Computed values

Compound	System	Functional	Remark	Result
gaseous CoH(iPr-amd)	name: (N,N'-diisopropylacetamidinato)hydridocobalt	ωB97M-V//ωB97X-D3(BJ)	not checked against measurements; the double hybrid and the other functionals disagree	vertical EA 0.48 eV
gaseous FeF2(CO)4	name: tetracarbonyldifluoroiron	r²SCAN-D4//ωB97X-D3(BJ)	not checked against measurements; a ground state's spin is unsure; a species has a lower, looser form	vertical EA 1.15 eV; adiabatic electron affinity including structural rearrangement of the anion 2.62 eV
gaseous Si2Br6	name: hexabromodisilane	CCSD(T)//ωB97X-D3(BJ)	not checked against measurements	vertical EA -0.11 eV; adiabatic electron affinity 1.46 eV; VDE of the anion 2.74 eV
gaseous Ru(allyl)(CO)2	name: (allyl)dicarbonylruthenium	ωB97M-V//ωB97X-D3(BJ)	not checked against measurements; unsure, as CCSD(T) disagrees	vertical EA 1.37 eV; adiabatic electron affinity 1.54 eV